Calculated properties

At the the study of adsorption in HSE06+D4 (starting from r²SCAN+rVV10's structures) level, a (0001)-oriented surface of tetradymite-type Sb2Te2Se (space group R-3m) shows a HSE06-D4 adsorption energy of CO of -0.11 eV.
At the the study of adsorption in HSE06+D4 (starting from r²SCAN+U's structures) level, a (1 1 0)-oriented surface of orthorhombic Ga1 Gd3 O6 (space group Cmc21) shows a HSE06-D4 adsorption energy of CO of -0.44 eV.
According to the study of adsorption in HSE06+D4 (starting from r²SCAN+rVV10's structures), the (100) surface of Hg3BeTe4 (space group P-43m) has a HSE06-D4 adsorption energy of CO of -0.17 eV.
According to the study of adsorption in HSE06+D4 (starting from r²SCAN's structures), a (1 1 1)-oriented surface of cubic cuprous oxide (Cu2O) (space group Pn-3m) has a HSE06-D4 adsorption energy of CO of -1.46 eV.